[B3LYP-D4/C-PCM] Si–Si bond oxidation in SiH(SiH3)2-SiH3 (Si cluster model) by aqueous HO2⁻, reactants plus 6 explicit H2O, etchant conc. 1 M, multistep oxidative route (remark: this method missed its lab check): Gibbs energy rise at 25 °C (between the two points that set ωB97M-V's barrier) = 67.0 kJ/mol
[B3LYP-D4/C-PCM] the aqueous oxidation of the Si-H bond of SiH(SiH3)2-H (a cluster model of silicon) by H2O2, 4 further explicit waters, etchant at 1 mol/L, multistep oxidation (remark: this method missed its lab check): Gibbs energy rise at 25 °C (between the two points that set ωB97M-V's barrier) = 135.6 kJ/mol
[B3LYP-D4/C-PCM] oxidation by aqueous H2O2 of the Si–Si bond in silicon modeled as a Si(OH)3–SiH2F cluster, reactants plus 3 explicit H2O, etchant conc. 1 M, multistep oxidative route (remark: this method missed its lab check): Gibbs energy rise at 25 °C (between the two points that set ωB97M-V's barrier) = 57.9 kJ/mol
[B3LYP-D4/C-PCM] HF2⁻ attack on a SiH2(OH)-Ge(SiH3)3 cluster representing SiGe with Si–Ge bond rupture in aqueous medium, with 3 extra explicit water molecules and 1 M etchant, via an associative route (remark: this method missed its lab check; rough, as its top isn't a saddle; ωB97M-V's barriers for Ge and SiGe are far above those from measured etch rates): Gibbs energy rise at 25 °C (between the two points that set ωB97M-V's barrier) = 57.7 kJ/mol
[B3LYP-D4/C-PCM] the aqueous cleavage of the Si-O bond of SiF3-OSn(OH)3 (a cluster model of a silicate of Sn) by F⁻, 3 further explicit waters, etchant at 1 mol/L, associative path (remark: this method missed its lab check; the metal has fewer neighbors than in many solids, so may react far more easily than its film; the metal may hold too few waters; forms with a further bridge, which can be much lower, were left out): Gibbs energy rise at 25 °C (between the two points that set ωB97M-V's barrier) = 30.1 kJ/mol
[B3LYP-D4/C-PCM] reaction of GeH(SiH3)(OH)–SiH3 (model compound for SiGe) with HF and the H3O⁺ ion that cleaves the Ge–Si linkage in water, extra explicit H2O: 3, etchant: 1 mol/L, preassociated, pathway: direct, no adduct (remark: this method missed its lab check; ωB97M-V's barriers for Ge and SiGe are far above those from measured etch rates): Gibbs energy rise at 25 °C (between the two points that set ωB97M-V's barrier) = 160.5 kJ/mol
[B3LYP-D4/C-PCM] breaking of the Ge-O bond in a cluster model of SiGe oxide, Ge(OH)3-OSiH3, on reaction with H3PO4 in the aqueous phase, with 6 extra explicit water molecules and 1 M etchant, via an associative route (remark: this method missed its lab check): Gibbs energy rise at 25 °C (between the two points that set ωB97M-V's barrier) = 35.9 kJ/mol
[B3LYP-D4/C-PCM] the aqueous cleavage of the Si-C bond of Si(OH)F2-CH3 (a cluster model of a low-k organosilicate) by water (helped by NH3), 3 further explicit waters, etchant at 1 mol/L, associative path (remark: this method missed its lab check): Gibbs energy rise at 25 °C (between the two points that set ωB97M-V's barrier) = 157.2 kJ/mol
[B3LYP-D4/C-PCM] breaking of the silicon-silicon bond in Si(OH)3-SiH2SiH3 (a molecular model of silicon) by the HF2⁻ ion in water, with 3 extra explicit water molecules and 1 M etchant, via an associative route (remark: this method missed its lab check): Gibbs energy rise at 25 °C (between the two points that set ωB97M-V's barrier) = 52.1 kJ/mol
[B3LYP-D4/C-PCM] the aqueous oxidation of the Si-H bond of Si(OH)3-H by H2O2 with HF, 3 further explicit waters, etchant at 1 mol/L, its parts already together, multistep oxidation (remark: this method missed its lab check): Gibbs energy rise at 25 °C (between the two points that set ωB97M-V's barrier) = 95.3 kJ/mol
[B3LYP-D4/C-PCM] NH2O⁻ attack on a GeH(SiH3)(OH)-SiH3 cluster representing SiGe with Ge–Si bond rupture in aqueous medium, 3 additional explicit water molecules, 1 M etchant, direct pathway without adduct formation (remark: this method missed its lab check; ωB97M-V's barriers for Ge and SiGe are far above those from measured etch rates): Gibbs energy rise at 25 °C (between the two points that set ωB97M-V's barrier) = 90.0 kJ/mol
[B3LYP-D4/C-PCM] the aqueous cleavage of the Ge-Ge bond of Ge(GeH3)(OH)2-GeH3 (a cluster model of germanium) by HF, 1 further explicit water, etchant at 1 mol/L, direct path with no adduct (remark: this method missed its lab check; ωB97M-V's barriers for Ge and SiGe are far above those from measured etch rates): Gibbs energy rise at 25 °C (between the two points that set ωB97M-V's barrier) = 190.0 kJ/mol